Simulation summary

- dissociation step *OCCHCO → *CHCO + *CO on the (100) facet of Rh: harmonic transition-state theory on rev-vdW-DF2 (remark: this method missed its lab check on barriers) log10(k1/s⁻¹), forward step, T = 200 °C 11.4, log10(k1/s⁻¹), forward step, T = 300 °C 11.8, log10(k1/s⁻¹), forward step, T = 400 °C 12.1, base-10 logarithm of the per-site reverse rate constant in s⁻¹ at 300 °C and unit coverages 1.5
- elementary step HfNF3* → HfNF2* + F* at the Hf/N-terminated (100) surface of HfN: harmonic transition-state theory on optB88-vdW//rev-vdW-DF2 (remark: the same calculation in rev-vdW-DF2 missed its lab check on barriers) log10(k1/s⁻¹), forward step, T = 200 °C -0.2, log10(k1/s⁻¹), forward step, T = 300 °C 2.1, log10(k1/s⁻¹), forward step, T = 400 °C 3.7, base-10 logarithm of the per-site reverse rate constant in s⁻¹ at 300 °C and unit coverages 6.9